YInCl$_{2}$, two-dimensional structure by PBE+D3(BJ) -> lattice constant a 3.605 Å, mean distance to the nearest neighbour 2.745 Å, height between the outermost atoms 6.061 Å
BSb, two-dimensional structure, double layer, 180° relative rotation, Sb facing a hollow of the other layer by rev-vdW-DF2 -> lattice constant a 3.668 Å, mean distance to the nearest neighbour 2.025 Å, height between the outermost atoms 3.441 Å, spacing of the two layers' centres 2.608 Å
WSeTe, two-dimensional structure by PBE+D3(BJ) -> lattice constant a 3.396 Å, mean distance to the nearest neighbour 2.608 Å, height between the outermost atoms 3.516 Å
Fe$_{2}$CoPt$_{3}$Ni$_{2}$ (Pmm2, #25) by PBE -> lattice constant a 3.702 Å, lattice constant b 3.781 Å, lattice constant c 7.499 Å, density 13.82 g/cm³, mean distance to the nearest neighbour 2.597 Å, mean distance from Ni to its 12 nearest neighbours 2.633 Å
VSSe, two-dimensional structure, bilayer, one layer rotated by 180°, Se directly above V by PBE+D3(BJ) -> lattice constant a 3.223 Å, mean distance to the nearest neighbour 2.386 Å, height between the outermost atoms 9.004 Å, spacing of the two layers' centres 5.941 Å
InGaSeTe, sheet, two layers, parallel, Te over In by PBE+D3(BJ) -> lattice constant a 4.058 Å, mean distance to the nearest neighbour 2.647 Å, height between the outermost atoms 13.51 Å, spacing of the two layers' centres 8.316 Å
SbBiSeTe$_{2}$, two-dimensional structure by PBE+D3(BJ) -> lattice constant a 4.218 Å, mean distance to the nearest neighbour 3.010 Å, height between the outermost atoms 7.180 Å
KLiNb$_{2}$O$_{6}$ (R3, #146) by PBEsol -> lattice constant a 5.548 Å, lattice constant c 13.97 Å, density 4.386 g/cm³, mean distance to the nearest neighbour 1.980 Å, mean distance from Nb to its 3 nearest neighbours 1.884 Å
TaS$_{2}$, two-dimensional structure by PBE+D3(BJ) -> lattice constant a 3.312 Å, mean distance to the nearest neighbour 2.474 Å, height between the outermost atoms 3.139 Å
ScSbSeTe2, sheet, two layers, parallel, Te over Te by PBE+D3(BJ) -> lattice constant a 4.057 Å, mean distance to the nearest neighbour 2.875 Å, height between the outermost atoms 17.52 Å, spacing of the two layers' centres 10.63 Å
In (P63/mmc) by r²SCAN -> lattice constant a 3.334 Å, lattice constant c 10.96 Å, density 7.226 g/cm³, mean distance to the nearest neighbour 3.334 Å, mean distance from In to its 12 nearest neighbours 3.342 Å; vs observed: In (A6, I4/mmm): density = 7.31 g/cm³ (298 K)
Fe$_{2}$CoPt (Pmmm, #47) by PBEsol -> lattice constant a 2.641 Å, lattice constant b 3.519 Å, lattice constant c 5.239 Å, density 12.47 g/cm³, mean distance to the nearest neighbour 2.496 Å, mean distance from Co to its 12 nearest neighbours 2.552 Å